Simulation summary

Within r2SCAN+rVV10 with HSE06 band edges, HfGeTe₄(010) [Cmc2₁] grown on SiGe(110) [F4̄3m] is found to have a valence offset (film less substrate) of -0.154 eV and a conduction offset (film less substrate) of -0.510 eV.
Within r2SCAN+rVV10, monolayer WSSe (S side down) on Sb(01-12) is found to have a unrelaxed work of separation of 0.345 J/m², a spacing of 3.51 Å, a work function of the contact of 4.29 eV and a change of vacuum level on adding the sheet of -0.586 eV.